Calculated properties

Compound	Symmetry	System	lab value	Method	Transverse elastic wave velocity in the polycrystal [km s⁻¹]	Debye temperature from elastic constants [K]
CdZn5Te6	C222	-	-	LDA	2.069	234.9
HfTi$_2$N$_3$	C2/m	C2/m order	-	PET-OMat-S (machine-learned potential)	4.122	625.5
cubic strontium zirconate	-	-	-	r2SCAN	4.315	587.8
SrSnSe$_2$	Imma	-	-	PET-MAD-S 1.6 (machine-learned potential)	2.346	251.8
Ga2AlPAs2	P3m1	-	-	LDA	3.257	387.6
GeSi$_5$C$_5$Sn	R3	-	-	PBE	5.472	766.2
inverse spinel cadmium stannate	Imma	-	-	r2SCAN	2.458	341.2
Si (silicon)	C2/m	-	Si (Fd-3m): transverse speed of sound = 5.32 km/s (298 K, quasi-isotropic); Si (phase not stated): Debye temperature = 625 K (100 to 300 K, calorimetric, chosen to fit specific heat at 100-300 K)	SCC-DFTB (tight binding)	5.049	602.2
Pb$_2$ZrGeO$_6$	Amm2	-	-	r2SCAN+rVV10	2.428	339.3
Al3PAsSb	Imm2	-	-	r2SCAN	3.435	393.6
Pb$_3$CdTe$_4$	Imma	-	-	GFN1-xTB (tight binding)	2.012	215.7
Ga$_4$PSb$_3$	Pmm2	-	-	r2SCAN	2.706	299.5
Li$_2$NbTaO$_6$	R-3	R-3 order with 100% unlike pairs	-	SevenNet-l3i5 (machine-learned potential)	2.428	357.4
ScInN$_2$	P-3m1	-	-	PET-MAD-S 1.6 (machine-learned potential)	4.403	636.1
PdMg	R-3m	-	-	PBEsol	2.123	282.1
ZrNb	Cmmm	-	Nb0.5Zr0.5 (alloy, bcc, Im-3m): Debye temperature = 238 K (calorimetric)	r2SCAN	1.854	229.7
Ga$_6$PAs$_5$	P3m1	-	-	PBEsol	2.959	347.5
Na$_4$Mg$_2$SeS$_3$	P1	-	-	SevenNet-l3i5 (machine-learned potential)	2.418	270.6
Al$_2$SbAs	P-4m2	-	-	PBEsol	2.880	322.1
Rb2Sr2Cl3I3	Pmmm	-	-	rev-vdW-DF2	1.628	153.6
wurtzite indium phosphide	-	-	InP (F-43m): transverse speed of sound = 3.08 km/s, Debye temperature = 321 K	GFN1-xTB (tight binding)	2.378	265.6
SnSi$_5$C$_6$	P3m1	-	-	PBE	6.219	906.0
ZrGeO$_4$ (zirconium germanate)	Cmmm	-	-	r2SCAN	4.508	670.5
Al$_3$P$_2$As	P3m1	-	-	PBE+D3(BJ)	3.955	474.2
Al$_3$PAs$_2$	P3m1	-	-	PBE	3.627	424.2
ThGa	Cmcm	-	-	r2SCAN	2.200	246.4
CSi$_{13}$	R3	-	-	r2SCAN	5.622	701.0
ScGaSi$_2$O$_7$	C2	-	-	PBE	4.240	631.7
BAlAsSb	P3m1	-	-	PBE	3.393	404.7
In$_4$Al$_2$P$_3$As$_3$	P3m1	-	-	PBE	2.664	298.5
YScSi$_2$O$_7$	C2/m	C2 order with 67% unlike pairs	-	SevenNet-0 (machine-learned potential)	3.966	569.0
GeSi$_5$N$_8$	Pm	-	-	PBE	5.619	839.7